Crystal; Space group; Case; Functional; Volume per atom [Å³/atom]
Hf₃Nb₅Ru₄; #139; +1% uniaxial strain parallel to [001]; r2SCAN; 17.3